DFT results

Calculations on Zr₃TiHf₂Ge₄ (space group Amm2) with HISS+SOC yield a density of electronic states g(E) within roughly 0.2 eV on either side of the Fermi level of 0.517 states/eV per atom. With r2SCAN, we obtain for MnAgIn₂Te₄ (space group I-42m) ((001)-plane biaxial strain: -3%) a net spin moment of 0.52 μ_B/atom. Calculations on BaHfSb₂O₈ (space group P-3m1) with DD-RSH-CAM yield an onset of the high-absorption region (α ≥ 10/μm) of 6.939 eV, a R(589 nm) of 6.459 %, a 589 nm refractive index of 1.681, an absorption index k at 589 nm of 0.000, a 193 nm refractive index of 1.977 and an absorption index k at 193 nm of 0.045. Calculations on Mn2Ni4SiGe (space group P4/mmm) with PBEsol+SOC yield a density of electronic states g(E) within roughly 0.2 eV on either side of the Fermi level of 0.740 states/eV per atom, a highest spin moment of any atom of 3.219 μB and a max. abs. orbital moment on a single atom of 0.019 μB. With r2SCAN, we obtain for CrAu5 (space group Cmmm) (-1.2% uniaxial strain along [010]) a density of electronic states g(E) within roughly 0.2 eV on either side of the Fermi level of 0.308 states/eV per atom, a spin polarization near the Fermi level of -6.11 % and a highest spin moment of any atom of 3.908 μB. Calculations on Ga4Al4Se7S (space group P3m1) (at 4.5 GPa) with HSE06+D3 yield a change in cell volume of -11.46 %. With LDA, we obtain for In₃BN₂P₂ (space group P3m1) (remark: doubtful: it includes the strain energy of another functional's geometry) an E_form of -0.13 eV per atom. Calculations on LiAg₂PS₄ (space group I-42m) with optB88-vdW yield an average volume per atom of 21.7 Å³/atom. Calculations on CoNi₅ (space group P-62m) with SevenNet-0 (machine-learned potential) yield an average volume per atom of 10.9 Å³/atom. Calculations on C₆H₁₈Si₂S (space group C2/c) with SG4 yield a conduction-band effective mass of 0.55 m₀. With PBEsol, we obtain for scandia (space group Pbca) (+3.6% (100) biaxial strain, out-of-plane dimension fixed) a conduction-band effective mass of 2.69 m₀. Calculations on SnPbGe2 (space group Cm) with PBEsol yield a density of electronic states g(E) within roughly 0.4 eV on either side of the Fermi level of 0.157 states/eV per atom and a ΔE relative to the Pmc21 configuration of 2.889 meV per atom. Calculations on NbHfB₂ (space group Amm2) with PBEsol+DMFT (remark: doubtful: differences from other cells or methods may come from unequal k-meshes, smearings or other settings) yield a ratio of the quasiparticle effective mass to the band mass of 1.048. With vdW-DF-cx, we obtain for rock-salt gallium telluride (space group Fm-3m) (+0.75% axial strain in the [001] direction) a density of electronic states g(E) within roughly 0.2 eV on either side of the Fermi level of 0.420 states/eV per atom, an average Fermi velocity of 10.89 10⁵ m/s, an E_strained − E_unstrained of 0.315 meV per atom and a uniaxial stress (tension positive) of 0.416 GPa. With WC, we obtain for In₃GaAs₂Sb₂ (space group Pm) a density of electronic states g(E) within roughly 0.2 eV on either side of the Fermi level of 0.069 states/eV per atom. Experiment gives Cr2GaC (P63/mmc) a bulk modulus of 188 GPa (MAX phase). Calculations on Cr2GaC MAX phase (space group P63/mmc) with HSE06 yield a bulk modulus B_0 of 227 GPa.